amorphous InGaZnO4 quenched at 3 K/ps, Zn atom (neighbours O at 1.97, 2.01, 2.04 and 2.09 Å; H at 1.81 Å; nearest metal Ga at 2.97 Å; 1.81 Å from the defect) at interstitial H (charge -1; as H on metal; nearest metals Zn at 1.8 Å, Zn at 2.0 Å, Ga at 2.0 Å, Ga at 2.8 Å and Zn at 3.1 Å) by LAK on r2SCAN geometries (remark: such values missed their lab check; a learned potential made the glass; usually not the lowest form at this charge; the sign means little, as η is near 1) => quadrupole coupling C_Q of ⁶⁷Zn 7.1 MHz, field-gradient asymmetry η 0.97